Simulation summary

[r²SCAN] Mg2NbRh4In [P4/mmm], point defect Pt(Rh), 1-in-16 replacement: mean density of states in a window of roughly ±0.4 eV centred on EF = 0.367 states/eV per atom
[MS-B86bl] LiFePb2O6 [R3] (remark: doubtful: the cell isn't fully relaxed): mean density of states in a window of roughly ±0.4 eV centred on EF = 0.327 states/eV per atom, near-EF spin polarization = -77.73 %, maximum site-projected spin moment = 1.297 Bohr magnetons
[HISS] NiAs-type CoSb [P63/mmc]: mean density of states in a window of roughly ±0.4 eV centred on EF = 0.478 states/eV per atom
[HSE] SrAgSi [I-4m2], point defect Zn(Ag), 1-in-10 replacement: mean density of states in a window of roughly ±0.4 eV centred on EF = 0.441 states/eV per atom